Calculated properties

We ran r²SCAN on tetragonal HfCo2Si2 [I4/mmm] and found that its rms displacement along one axis at 0 K (Hf) is 0.031 Å, its rms displacement along one axis at 0 K (Co) is 0.036 Å and its rms displacement along one axis at 0 K (Si) is 0.042 Å.

We ran r2SCAN+U on MgMn(CO3)2 [R-3] and found that its rms displacement along one axis at 0 K (Mg) is 0.051 Å, its rms displacement along one axis at 0 K (Mn) is 0.044 Å, its rms displacement along one axis at 0 K (C) is 0.049 Å and its rms displacement along one axis at 0 K (O) is 0.057 Å.

We ran r2SCAN+U on monoclinic MgNiF5 [P2_1/c] and found that its rms displacement along one axis at 0 K (Mg) is 0.053 Å, its rms displacement along one axis at 0 K (Ni) is 0.037 Å and its rms displacement along one axis at 0 K (F) is 0.062 Å.

When double perovskite Ca2ScSbO6 is calculated with r²SCAN, the rms displacement along one axis at 0 K (Ca) is 0.048 Å, the rms displacement along one axis at 0 K (Sc) is 0.039 Å, the rms displacement along one axis at 0 K (Sb) is 0.028 Å and the rms displacement along one axis at 0 K (O) is 0.056 Å.